Calculated properties

V_O with added N near the a-Al2O3/a-InGaZnO4 interface, at a depth of 0.2 Å in amorphous InGaZnO4 from interface 1
functional: HISS
remark: one site in one model; a metastable level in HSE06; includes a wider rearrangement of the stack; the same calculation in HSE06 missed its lab check
+4/+3 trap level above the valence band edge of amorphous InGaZnO4: 2.51 eV
+3/+2 trap level above the valence band edge of amorphous InGaZnO4: 1.92 eV